Calculated properties

tetragonal Nb$_{4}$Ru$_{5}$Zn (P4/mmm) was studied in r2SCAN, where its net moment equals 0.09 μB/atom. monoclinic Fe$_{3}$OF$_{7}$ (Cc) was studied in r2SCAN+U, where its net moment equals 0.00 μB/atom. Within r2SCAN+rVV10, PbIn2PaCl8 (P2/m) is found to have a net moment of 0.08 μB/atom. tetragonal ScFeRh$_{4}$Al$_{2}$ (P4/mmm) was studied in r2SCAN, where its net moment equals 0.00 μB/atom. Within r2SCAN+rVV10, orthorhombic RbGdAgTe$_{3}$ (Cmcm) is found to have a net moment of 1.12 μB/atom. Within r2SCAN, orthorhombic Y$_{3}$Co$_{3}$In (Cmcm) is found to have a net moment of 0.00 μB/atom. Co(BrO4)2·6H2O (P-3m1) was studied in r2SCAN+rVV10, where its net moment equals 0.10 μB/atom. Within r2SCAN+U+rVV10, Cs3SrCr2Br9 (P-3m1) is found to have a net moment of 0.53 μB/atom. Within r2SCAN, hexagonal VNiGe (P6$_{3}$/mmc) is found to have a net moment of 0.00 μB/atom. Within r2SCAN, Li3UV2S6 (C2/m) is found to have a net moment of 0.58 μB/atom. MoCoP (P-62m) was studied in r2SCAN, where its net moment equals 0.07 μB/atom. Within r2SCAN, trigonal Ba$_{3}$InRu$_{2}$O$_{9}$ (P$\bar{3}$m1) is found to have a net moment of 0.00 μB/atom. monoclinic V$_{2}$SiTe$_{4}$ (P2$_{1}$/c) was studied in r2SCAN+rVV10, where its net moment equals 0.00 μB/atom. Within r2SCAN, hexagonal GdPdTl (P$\bar{6}$2m) is found to have a net moment of 2.49 μB/atom. hexagonal PaHSe (P$\bar{6}$m2) was studied in r2SCAN, where its net moment equals 0.00 μB/atom. Within r2SCAN+rVV10, Rb3ScU2Se6 (C2/m) is found to have a net moment of 0.50 μB/atom.